DFT results

Within RPBE//rev-vdW-DF2, the reaction Co(EtCp)2* → Co(cyclo[C(CHCH3)CHCHCHCH])(EtCp)* + H* on Si-terminated CoSi2(111) precovered with 8.1 H per nm² (1.49 nm² cell) (remark: the layer has a lower arrangement that the search missed) is found to have a forward activation barrier from the adsorbed reactant of 1.34 eV.
Within RPBE//rev-vdW-DF2, the dissociation of adsorbed MoF$_5$ into adsorbed MoF$_4$ and F on H-precovered Mo(110) (10.7 H atoms per nm²) (1.12 nm² cell) (remark: an adsorbed state may be short-lived) is found to have a forward activation barrier from the adsorbed reactant of 0.08 eV.
Within rev-vdW-DF2, CH$_3$OH* dissociation to CH$_2$OH* + H* on CO/Rh(211) with 9.4 CO species/nm² (1.07 nm² cell) (remark: this method missed its lab check on clean surfaces' barriers; the barrier may be far too high, as the path may not begin at the reactant's lowest pose) is found to have a forward activation barrier from the adsorbed reactant of 0.95 eV, a reverse E$_a$ relative to isolated adsorbed products of 0.31 eV and a transition-state energy relative to that on the clean surface, both referenced to the gas phase of 0.56 eV.
Within rev-vdW-DF2, the splitting of surface-bound Si$_2$H$_6$ into surface-bound SiH$_3$SiH$_2$ and H on the Co/Si-terminated (100) face of CoSi already carrying 4.3 PF$_3$ adsorbates per square nanometer (1.17 nm² cell) (remark: this method missed its lab check on clean surfaces' barriers) is found to have a forward activation barrier from the adsorbed reactant of 0.16 eV, a reverse E$_a$ relative to isolated adsorbed products of 0.14 eV, a transition-state level on the energy profile, with the gas-phase reactant as zero of -0.96 eV and a transition-state energy relative to that on the clean surface, both referenced to the gas phase of 1.09 eV.